Simulation summary

compound & symmetry & system & functional & Sb Mössbauer shift δ (w.r.t. InSb) [mm/s] & Sb quadrupole interaction eQV_zz [mm/s] & main component V$_{zz}$ of the EFG tensor at Sb [×10²¹ V/m²] & electric field gradient asymmetry η at the antimony nucleus \\
\hline
Ca$_4$GeSb & C2/c & 121Sb nuclear gamma resonance (NGR) spectrum & DFT-r2SCAN & 1.17 & -3.09 & 7.06 & 0.71 \\